Computed values

Formula; Symmetry; measured; Functional; Result
KLiFe2Si4O12; C2; -; r²SCAN+U; "density 3.48 g/cm³; energy above competing phases 38 meV/atom"
dipotassium disulfide; P-62m; density = 1.97 g/cm³; r²SCAN+rVV10; "density 1.98 g/cm³; energy above competing phases -30 meV/atom; cohesive energy 3.12 eV/atom"
Ca3Si2As4; P21/c; -; DFT-r2SCAN; "density 3.69 g/cm³; energy above competing phases -57 meV/atom; cohesive energy 4.00 eV/atom"
Ni7Al3; C2/m; -; DFT-r2SCAN; "density 7.37 g/cm³; energy above competing phases 22 meV/atom; cohesive energy 4.78 eV/atom; states at Fermi level 0.66 per eV per atom"
Ca2TeO5; C2/c; -; DFT-r2SCAN; "density 4.50 g/cm³; energy above competing phases 8 meV/atom; cohesive energy 4.95 eV/atom"
Tm2NiSn6; Cmmm; -; r²SCAN+rVV10; "density 8.82 g/cm³; energy above competing phases -15 meV/atom; states at Fermi level 0.30 per eV per atom"
Li2MnO2; P-3m1; -; r²SCAN+U; "density 3.65 g/cm³; energy above competing phases 6 meV/atom"
Ga2Se5; C2/m; -; vdW-DF3-opt2; "density 5.15 g/cm³; energy above competing phases 19 meV/atom"
HoTiGe; P4/nmm; -; DFT-r2SCAN; "density 7.63 g/cm³; states at Fermi level 0.38 per eV per atom"
M'-type yttrium orthotantalate; -; YTaO4 (M' monoclinic, P2/c): density = 7.55 g/cm³ (lightly doped phosphor); DFT-r2SCAN; "density 7.53 g/cm³; energy above competing phases -67 meV/atom; cohesive energy 7.47 eV/atom"
HfTaC2; R-3m; Ta0.5Hf0.5C (alloy, rock salt, Fm-3m): density = 13.6 g/cm³ (X-ray diffraction); DFT-r2SCAN; "density 13.58 g/cm³; energy above competing phases -14 meV/atom; cohesive energy 8.32 eV/atom; states at Fermi level 0.27 per eV per atom"
germanium ditelluride; P-3m1; -; rev-vdW-DF2; "density 6.53 g/cm³; energy above competing phases 82 meV/atom; states at Fermi level 0.59 per eV per atom"
NiAs-type scandium monotelluride; -; density = 5.65 g/cm³ (hexagonal, 298 K); DFT-PBEsol; "density 5.84 g/cm³; energy above competing phases -22 meV/atom; states at Fermi level 0.79 per eV per atom"
InAsTe3; R3m; -; vdW-DF-cx; "density 6.64 g/cm³; energy above competing phases 10 meV/atom"
PrSn2; Cmmm; -; r²SCAN+rVV10; "density 7.46 g/cm³; energy above competing phases -1 meV/atom; states at Fermi level 0.43 per eV per atom"
ZrNiIr; Imma; -; DFT-r2SCAN; "density 12.43 g/cm³; energy above competing phases 42 meV/atom; cohesive energy 6.49 eV/atom; states at Fermi level 1.05 per eV per atom"
ThCr2Si2-type BaCo2As2; -; -; DFT-r2SCAN; "density 6.80 g/cm³; energy above competing phases -18 meV/atom; cohesive energy 4.07 eV/atom; states at Fermi level 0.59 per eV per atom"
BaMg2Se3; Immm; -; r²SCAN+rVV10; "density 4.48 g/cm³; energy above competing phases 34 meV/atom; cohesive energy 4.08 eV/atom"
Co3Si; P63/mmc; -; DFT-r2SCAN; "density 8.03 g/cm³; energy above competing phases 96 meV/atom; cohesive energy 4.86 eV/atom; states at Fermi level 0.57 per eV per atom"
PdSeS; P212121; -; DFT-r2SCAN; "density 5.57 g/cm³; energy above competing phases 9 meV/atom; cohesive energy 3.51 eV/atom"
HfNbC2; R-3m; -; DFT-r2SCAN; "density 10.38 g/cm³; energy above competing phases -6 meV/atom; cohesive energy 7.89 eV/atom; states at Fermi level 0.31 per eV per atom"
ZnSc3N2; P63/mmc; -; DFT-r2SCAN; "density 4.42 g/cm³; energy above competing phases 97 meV/atom; cohesive energy 5.35 eV/atom; states at Fermi level 0.50 per eV per atom"
CuFeO3; Pmma; -; r²SCAN+U; "density 5.13 g/cm³; energy above competing phases 371 meV/atom; states at Fermi level 0.26 per eV per atom"
Ti2Si; P-62m; -; DFT-r2SCAN; "density 4.38 g/cm³; cohesive energy 5.39 eV/atom; states at Fermi level 0.469 per eV per atom"
ZrNi2ZnAl4; I4/mmm; -; DFT-r2SCAN; "density 5.50 g/cm³; energy above competing phases 35 meV/atom; states at Fermi level 0.40 per eV per atom"
Ba2CuOsO6; I4/mmm; -; DFT-r2SCAN; "density 7.78 g/cm³; energy above competing phases 13 meV/atom; cohesive energy 5.23 eV/atom; states at Fermi level 0.60 per eV per atom"
beta-dipotassium ditelluride; -; -; r²SCAN+rVV10; "density 3.41 g/cm³; energy above competing phases 17 meV/atom; cohesive energy 2.71 eV/atom"
InAl4Sb5; Imm2; -; r²SCAN+rVV10; "density 4.57 g/cm³; energy above competing phases 3 meV/atom; cohesive energy 3.39 eV/atom"
Ag5V12O32; Cm; -; DFT-r2SCAN; "density 4.47 g/cm³; energy above competing phases 1 meV/atom; cohesive energy 5.48 eV/atom; states at Fermi level 0.06 per eV per atom"
kotulskite (PdTe); P63/mmc; density = 9.18 g/cm³ (kotulskite, nickeline type), cohesive energy = 626 kJ/mol, or 3.24 eV per atom (heats of formation); DFT-r2SCAN; "density 8.94 g/cm³; energy above competing phases 23 meV/atom; cohesive energy 3.54 eV/atom; states at Fermi level 0.53 per eV per atom"
Mn3Co4Si; Im-3m; -; DFT-r2SCAN; "density 7.95 g/cm³; energy above competing phases 54 meV/atom; cohesive energy 4.44 eV/atom; states at Fermi level 0.43 per eV per atom"
Ni5Ge; Cmme; -; DFT-r2SCAN; "density 9.32 g/cm³; energy above competing phases 41 meV/atom; cohesive energy 4.65 eV/atom; states at Fermi level 0.95 per eV per atom"